{"compound": "Si(100)-(2×1), with one Cl on each dimer atom", "system": "etch step (*Si)2(*SiCl)SnCl + HCl(g) → (*Si)2SnCl2 + *SiHCl (HCl breaking the Sn-Si dimer bond; Sn in place of the reacting Si atom), 1.18 nm² cell", "method": "transition-state theory on rev-vdW-DF2//r2SCAN+rVV10", "remark": "r2SCAN+rVV10 missed its lab check on barriers", "base-10 logarithm of the reaction rate in s⁻¹ per unoccupied site, starting from the gaseous reactant at 1 Torr and 25 °C": -18.9, "base-10 logarithm of the reaction rate in s⁻¹ per unoccupied site, starting from the gaseous reactant at 1 Torr and 250 °C": -9.6, "base-10 logarithm of the reaction rate in s⁻¹ per unoccupied site, starting from the gaseous reactant at 1 Torr and 600 °C": -4.6, "decadic logarithm of the barrier-crossing rate constant in s⁻¹ from the adsorbed state at 25 °C": -12.5, "decadic logarithm of the barrier-crossing rate constant in s⁻¹ from the adsorbed state at 250 °C": -2.2}
{"compound": "amorphous 2:1:2 indium-gallium-zinc oxide", "system": "In atom (bonded to 6 O; 3.55 Å from the defect) at an O vacancy holding two H (charge 0; as two H on metals; the missing O was bonded to 3 In and 1 Ga; nearest metals Ga at 1.9 Å, In at 2.3 Å, In at 2.6 Å, In at 2.6 Å and Ga at 3.3 Å)", "method": "DFT-r2SCAN", "remark": "not checked against measurements; a learned potential made the glass; with the core hole its sign may differ", "ΔEB(In 1s, initial state) with respect to the pristine-film In average [eV]": -0.44, "initial-state ΔBE(In 1s) vs. the same atom without the defect [eV]": 0.07}
{"compound": "IrF4 adsorbed on Ir(211)", "method": "detailed balance with unit sticking on rev-vdW-DF2", "remark": "this method missed its lab check on binding energies; some starts fell apart, so it may be short-lived", "log10(kd/s⁻¹) for desorption at 200 °C": -17.3, "log10(kd/s⁻¹) for desorption at 300 °C": -11.4, "log10(kd/s⁻¹) for desorption at 400 °C": -7.3}
{"compound": "amorphous 3:1:1 indium-gallium-zinc oxide", "system": "O atom (neighbours In at 2.15 Å (which has 5 O), In at 2.17 Å (4 O), In at 2.24 Å (5 O), In at 2.43 Å (7 O); 2.84 Å from the defect) at an O vacancy holding two H (charge 0; as two H on metals; the missing O was bonded to 3 In; nearest metals In at 2.0 Å, In at 2.2 Å, In at 2.5 Å, Zn at 2.6 Å and In at 3.6 Å)", "method": "DFT-r2SCAN", "remark": "not checked against measurements; a learned potential made the glass; with the core hole its sign may differ", "ΔEB(O 1s, initial state) with respect to the pristine-film O average [eV]": 0.36, "initial-state ΔBE(O 1s) vs. the same atom without the defect [eV]": 0.18}
{"compound": "ferroelectric lithium niobate", "system": "La-on-Li substitution (La_Li)", "method": "DFT-HSE06", "La–O nearest-neighbour bond length for charge +3 [Å]": 2.27, "displacement of La from the lattice site in charge state +3 [Å]": 0.55, "La–O nearest-neighbour bond length for charge +2 [Å]": 2.27, "displacement of La from the lattice site in charge state +2 [Å]": 0.52, "La–O nearest-neighbour bond length for charge +1 [Å]": 2.26, "displacement of La from the lattice site in charge state +1 [Å]": 0.57}
{"compound": "(CH3)3SiCl* on an otherwise adsorbate-free Co(0001) facet", "system": "molecularly adsorbed at 1.19 per nm²", "method": "vdW-DF2", "remark": "the same calculation in r2SCAN+rVV10 missed its lab check; at best metastable, as a reacted form is lower in r2SCAN+rVV10", "adsorption energy E_ads (negative = exothermic) [eV]": -0.41}
{"compound": "tetragonal Cu₄Se₃Tl", "space_group": "P4/mmm", "system": "after r2SCAN structural relaxation", "method": "PBEsol + Boltzmann transport with a constant relaxation time", "remark": "the same calculation in r2SCAN missed its lab check on Hall coefficients for a constant mean free path; the mean Hall coefficient's sign depends on the scattering that is assumed; so anisotropic that a polycrystal's value can lie far from the mean", "ordinary Hall coefficient for B ∥ a and ωcτ ≪ 1 at 295 K (RH < 0 for electrons) [×10⁻¹⁰ m³/C]": -6.16, "initial slope dρ_H/dB of the ordinary Hall resistivity at 295 K for B ∥ c (negative if electron-like) [×10⁻¹⁰ m³/C]": 2.61, "orientation-averaged normal Hall coefficient at 295 K (low field, negative for n-type conduction) [×10⁻¹⁰ m³/C]": -3.24}
{"compound": "the reaction Si3H8* → SiH3SiH2* + SiH3* on Sc/Si-terminated ScSi(010) (axes c < a < b)", "method": "rev-vdW-DF2", "remark": "not checked against measurements", "ΔE_rxn (species adsorbed separately) [eV]": -0.55}
{"compound": "gas-phase ligand exchange Mo(CH2CHCH2)Cp(CO)2 + Si2H6 → MoHCp(CO)2 + CH2CHCH2SiH2SiH3", "method": "transition-state theory with Eckart tunneling on ωB97M-V//ωB97X-D3(BJ)", "remark": "not checked against measurements", "log10 per-collision reaction probability (HPL, 100 °C)": -28.4, "log10 per-collision reaction probability (HPL, 200 °C)": -23.6, "log10 per-collision reaction probability (HPL, 300 °C)": -20.5, "log10 per-collision reaction probability (HPL, 400 °C)": -18.3}
{"compound": "amorphous 1:1:4 indium-gallium-zinc oxide", "system": "Zn atom (bonded to 4 O; 3.97 Å from the defect) at interstitial H (charge -1; as a hydroxyl; nearest metals In at 2.5 Å, Zn at 2.7 Å, Zn at 2.7 Å, Zn at 2.7 Å and Zn at 2.7 Å)", "method": "DFT-r2SCAN", "remark": "not checked against measurements; a learned potential made the glass; metals trap two of the electrons, and in HSE06 such forms are almost never as stable as charge +1; includes a lasting rearrangement of the glass; without the cell's charged background, about 0.2 eV higher per unit of positive charge; with the core hole its sign may differ", "ΔEB(Zn 1s, initial state) with respect to the pristine-film Zn average [eV]": -0.09, "initial-state ΔBE(Zn 1s) vs. the same atom without the defect [eV]": 0.30}
{"compound": "3C-silicon carbide", "system": "C-site vacancy (V_C), 3C polytype, charge +1, spin 1/2, about Cs symmetry, nucleus: Si with 3 C at 1.86 to 1.90 Å, with the most spin", "method": "r2SCAN on HSE06 geometries", "remark": "the isotropic part lacks core polarization", "²⁹Si a_iso [MHz]": -148, "A_dip(²⁹Si) (A∥ = A_iso + 2A_dip) [MHz]": -18.6}
{"compound": "Lu-doped wurtzite AlN with Lu on 8.33% of cation sites", "system": "(0001) film, -2% biaxial strain, Al₄₄Lu₄N₄₈ SQS cell, homogeneous polarization switching via the h-BN-like structure", "method": "r2SCAN+rVV10", "remark": "this method missed its lab check; real films switch at far lower fields", "intrinsic coercive field for forward switching, from the steepest slope of the energy path [MV/cm]": 44.6, "ideal coercive field from the steepest point of the switching energy profile, backward [MV/cm]": 44.7}